Simulation summary

According to GGA-PBEsol, Li2HgSnSeTe3 (space group Cm) has a mean distance from the Li site to its 4 nearest neighbours of 2.653 Å.
According to HSE, CaYLiS3 (space group C2/m) has a mean distance from the Li site to its 4 nearest neighbours of 2.545 Å.
According to HSE, CsLiCdO2 (space group C2/m) has a mean distance from the Li site to its 4 nearest neighbours of 2.068 Å.
According to r²SCAN, MgLi2SiSSe3 (space group Cm) has a mean distance from the Li site to its 4 nearest neighbours of 2.494 Å.